formula & system & method & remark & result \\
\hline
amorphous indium gallium zinc oxide with an atomic ratio of In:Ga:Zn = 2:1:2 & Ga atom (bonded to 4 O; 3.67 Å from the defect) at an O vacancy (charge 0; the missing O was bonded to 1 In, 1 Ga and 1 Zn; nearest metals Ga at 1.7 Å, Zn at 1.8 Å, Zn at 2.6 Å, In at 2.9 Å and Ga at 3.7 Å) & DFT (r2SCAN) & not checked against measurements; a learned potential made the glass; with the core hole its sign may differ & initial-state Ga 1s binding-energy shift (relative to its element's mean in the defect-free film) 0.02 eV; initial-state Ga 1s binding-energy shift (relative to the same atom without the defect) -0.07 eV \\
amorphous Ga-Zn-O with Ga:Zn = 2:1 & Ga atom (bonded to 4 O; 3.17 Å from the defect) at interstitial H (charge -1; as a hydroxyl; nearest metals Ga at 2.4 Å, Zn at 2.7 Å, Ga at 2.7 Å, Ga at 3.0 Å and Zn at 3.1 Å) & DFT (r2SCAN) & not checked against measurements; a learned potential made the glass; metals trap two of the electrons; without the cell's charged background, about 0.2 eV higher per unit of positive charge; with the core hole its sign may differ & initial-state Ga 1s binding-energy shift (relative to its element's mean in the defect-free film) 0.54 eV; initial-state Ga 1s binding-energy shift (relative to the same atom without the defect) 0.17 eV \\
amorphous In-Ga-O with In:Ga = 1:5 & Ga atom (neighbours O at 1.82, 1.83, 1.85 and 1.87 Å; nearest metal Ga at 3.03 Å), undefected host, quenched structure no. 4 & DFT (r2SCAN) & not checked against measurements; a learned potential made the glass & initial-state Ga 1s binding-energy shift (relative to its element's mean in the defect-free film) -0.02 eV \\
amorphous Ga-Zn-O with Ga:Zn = 1:5 & Ga atom (bonded to 5 O; 2.62 Å from the defect) at interstitial H (charge -1; as H on metal; nearest metals Zn at 1.6 Å, Ga at 2.6 Å, Zn at 2.7 Å, Zn at 3.0 Å and Ga at 3.0 Å) & DFT (r2SCAN) & not checked against measurements; a learned potential made the glass; usually not the lowest form at this charge; includes a lasting rearrangement of the glass; without the cell's charged background, about 0.2 eV higher per unit of positive charge; with the core hole its sign may differ & initial-state Ga 1s binding-energy shift (relative to its element's mean in the defect-free film) -0.12 eV; initial-state Ga 1s binding-energy shift (relative to the same atom without the defect) -0.07 eV \\
amorphous In-Ga-O with In:Ga = 1:1 & Ga atom (bonded to 5 O; 2.32 Å from the defect) at interstitial H (charge -1; as a hydroxyl; nearest metals Ga at 2.3 Å, Ga at 2.6 Å, In at 2.6 Å, In at 2.9 Å and Ga at 3.1 Å) & DFT (r2SCAN) & not checked against measurements; a learned potential made the glass; metals trap two of the electrons, and in HSE06 such forms are almost never as stable as charge +1; includes a lasting rearrangement of the glass; without the cell's charged background, about 0.2 eV higher per unit of positive charge; with the core hole its sign may differ & initial-state Ga 1s binding-energy shift (relative to its element's mean in the defect-free film) 0.24 eV; initial-state Ga 1s binding-energy shift (relative to the same atom without the defect) 0.42 eV \\
amorphous indium gallium zinc oxide with an atomic ratio of In:Ga:Zn = 2:3:1 & Ga atom (bonded to 4 O; 3.55 Å from the defect) at an O vacancy (charge +2; the missing O was bonded to 1 In and 2 Ga; nearest metals Ga at 1.9 Å, Ga at 2.3 Å, In at 2.5 Å, In at 3.0 Å and Ga at 3.2 Å) & DFT (r2SCAN) & not checked against measurements; a learned potential made the glass; without the cell's charged background, about 0.2 eV higher per unit of positive charge; with the core hole its sign may differ & initial-state Ga 1s binding-energy shift (relative to its element's mean in the defect-free film) 0.07 eV; initial-state Ga 1s binding-energy shift (relative to the same atom without the defect) 0.17 eV \\
amorphous Ga-Zn-O with Ga:Zn = 1:1 & Ga atom (bonded to 4 O; 2.82 Å from the defect) at interstitial H (charge +1; as a hydroxyl; nearest metals Zn at 2.5 Å, Ga at 2.5 Å, Zn at 2.5 Å, Zn at 2.6 Å and Ga at 2.8 Å) & DFT (r2SCAN) & not checked against measurements; a learned potential made the glass; includes a lasting rearrangement of the glass; without the cell's charged background, about 0.2 eV higher per unit of positive charge; with the core hole its sign may differ & initial-state Ga 1s binding-energy shift (relative to its element's mean in the defect-free film) 0.43 eV; initial-state Ga 1s binding-energy shift (relative to the same atom without the defect) 0.43 eV \\
amorphous In-Ga oxide (In:Ga = 1:2) & Ga atom (bonded to 4 O; 3.63 Å from the defect) at an O vacancy holding one H (charge +1; as H on metal; the missing O was bonded to 2 Ga; nearest metals Ga at 1.8 Å, Ga at 2.0 Å, Ga at 2.7 Å, In at 3.3 Å and In at 3.6 Å) & DFT (r2SCAN) & not checked against measurements; a learned potential made the glass; without the cell's charged background, about 0.2 eV higher per unit of positive charge; with the core hole its sign may differ & initial-state Ga 1s binding-energy shift (relative to its element's mean in the defect-free film) 0.47 eV; initial-state Ga 1s binding-energy shift (relative to the same atom without the defect) 0.12 eV \\